Calculated properties

Within ωB97X-D3(BJ), the transition state of the gas-phase ligand exchange Rh(acac)(cod) + Al(CH3)2Cl → Rh(cod)Cl + Al(acac)(CH3)2 (singlet path, step 2 of 2; acac: acetylacetonate, cod: 1,5-cyclooctadiene) is found to have a distance between the Rh and O atoms whose bond is broken in the reaction of 2.09 angstrom, a Rh-O Mayer bond order (bond broken by the reaction) of 0.24, a distance between the Al and Cl atoms whose bond is broken in the reaction of 2.38 angstrom, an Al-Cl Mayer bond order (bond broken by the reaction) of 0.48, a Rh–Cl separation for the bond created by the reaction of 2.36 angstrom and a Mayer bond order of the Rh–Cl bond formed in the reaction of 0.63.
the transition state of the gas-phase ligand exchange Rh(acac)(cod) + BCl3 → Rh(cod)Cl + BCl2OC(CH3)(CHC(CH3)(O)) (singlet path, step 2 of 2; acac: acetylacetonate, cod: 1,5-cyclooctadiene) was studied in ωB97X-D3(BJ), where its distance between the Rh and O atoms whose bond is broken in the reaction equals 2.12 angstrom, its Rh-O Mayer bond order (bond broken by the reaction) equals 0.26, its distance between the B and Cl atoms whose bond is broken in the reaction equals 2.63 angstrom, its B-Cl Mayer bond order (bond broken by the reaction) equals 0.25, its Rh–Cl separation for the bond created by the reaction equals 2.37 angstrom and its Mayer bond order of the Rh–Cl bond formed in the reaction equals 0.62.
Within ωB97X-D3(BJ), the gas-phase ligand exchange Rh(C2H4)2(acac) + GeH4 → RhH(C2H4)2 + GeH3OC(CH3)(CHC(CH3)(O)) (acac: acetylacetonate) is found to have a Rh–O bond distance (reacting bond, first reactant) of 2.05 angstrom, a MBO(Rh–O) for the reacting bond in the first reactant of 0.72, a Hirshfeld charge q_Rh in reactant 1 of 0.36 e, a length of the germanium–hydrogen bond that reacts in the second reactant of 1.53 angstrom, a Mayer bond order of the reacting Ge-H bond in the second reactant of 0.96 and a Hirshfeld charge of the germanium atom in the second reactant of 0.24 e.